Cu3 K1 Ni3 O28 P8 Sc1 (space group P2)
functional: r2SCAN+U
total magnetic moment per atom: 0.00 Bohr magnetons per atom

NiAs-type MgO (space group P63/mmc)
functional: r2SCAN+U
mass density: 3.55 g/cm^3
experiment: MgO (magnesia, Fm-3m): density 3.58 g/cm³

Sr3MgHfSi3O12 (space group Ia-3)
functional: r2SCAN meta-GGA
incompressibility: 138 GPa

Al3 O6 V1 (space group P1)
functional: r2SCAN+U
mass density: 4.25 g/cm^3
energy relative to competing phases: 22 meV/atom

wolframite-type magnesium tungsten oxide
functional: r2SCAN meta-GGA
total magnetic moment per atom: 0.00 Bohr magnetons per atom

ordered Ga₀.₈₇₅Al₀.₁₂₅Sb (space group F4̄3m)
functional: HSE06 with spin-orbit coupling
decrease in the HSE06 bandgap on including SOC: 0.24 eV

DyTm3O6 (space group Ibca)
functional: r2SCAN meta-GGA
V/N: 14.2 Å³/atom

MgTaAs2 (space group P63/mmc), (10-13) surface
functional: r2SCAN meta-GGA
E_vac − EF: 4.24 eV

Al2 Mg1 N4 Zr1 (space group P3̄m1)
functional: HSE06 hybrid DFT
calculated smallest valence-to-conduction band separation at the same k-point: 3.09 eV
calculated band gap with SOC: 2.43 eV

Ge1 Se1 Ti1 (space group P4/nmm)
functional: r2SCAN+rVV10
Wulff-averaged surface energy: 0.83 J/m^2
area fraction of the dominant facet family in the Wulff shape: 47 %
flatness of the Wulff construction: 2.11
elongation of the equilibrium crystal shape: 1
equilibrium crystal shape (ECS) sphericity Ψ: 0.83
formation energy of a 5-nanometer particle: -0.773 eV/atom

CaNiSi2O6 (space group C2/c)
functional: a learned potential, on slabs that it relaxed and DFT didn't
⟨γ⟩_Wulff (MLIP-relaxed slabs, not DFT-relaxed): 1.25 J/m^2
surface area share of the dominant form in the equilibrium morphology (slabs relaxed by ML potential, not DFT): 38 %
flatness of the Wulff construction from slabs optimized with a machine-learned interatomic potential and not with DFT: 1.18
equilibrium crystal shape (ECS) elongation from MLFF-relaxed slabs without DFT relaxation: 1.08
sphericity of the equilibrium crystal shape from slabs relaxed with a machine-learning potential rather than DFT: 0.91

Cr5 O28 Re2 Sc4 (space group P1)
functional: r2SCAN+rVV10
V/N: 15.9 Å³/atom

N6 Ta1 Th2 V1 (space group P2₁/c), (112̄) surface plane
functional: r2SCAN meta-GGA
specific surface energy: 1.31 J/m^2

Ca5 Pt2 (space group R3̄m)
functional: r2SCAN meta-GGA
incompressibility: 23 GPa

Ge3 Th4 (space group I4̄3d)
functional: r2SCAN meta-GGA
mass density: 10.06 g/cm^3
cohesive energy Ec: 5.82 eV/atom
total density of states (TDOS) at EF: 0.753 per eV per atom

CaPdO2 (space group P4/mmm)
functional: r2SCAN meta-GGA
incompressibility: 133 GPa